Co<sub>2</sub>NiSiS<sub>4</sub> in I-42m, tetragonal by r²SCAN (remark: the magnetic order is undecided) => maximum on-site magnetic moment 2.17 μB, μ_0M_s 0.51 T, Fermi-level spin polarization magnitude 100 %, magnetic energy difference ΔE = E<sub>other</sub> − E<sub>FM</sub> (lowest-energy other order) -0.1 meV per magnetic atom
LiFeO2 in Pnnm by r2SCAN+U => maximum on-site magnetic moment 3.94 μB, μ_0M_s 0.00 T, magnetic energy difference ΔE = E<sub>other</sub> − E<sub>FM</sub> (lowest-energy other order) -200 meV per magnetic atom; vs observed: LiFeO2 (tetragonal, I41/amd): ordered moment 4.5 μB (for Fe, 77 K)
Pt<sub>3</sub>S<sub>2</sub>Cl<sub>2</sub> in Immm, orthorhombic by r2SCAN+D4 => total magnetic moment per atom 0.00 μ_B/atom
VMn6Ge6 in Immm by r²SCAN => volumetric mass density 7.47 g/cm^3, energy above the lowest-energy combination of other phases 82 meV per atom, atomisation energy per atom 3.75 eV per atom, N(E<sub>F</sub>) 0.50 per eV per atom